PBEsol gives a sheet of In3Ga3SeS2Te3 (remark: doubtful: the cell and its end members may not have kept one structure) a mixing energy relative to isostructural InGaSeTe and InGaSTe sheets of -1.753 meV/atom.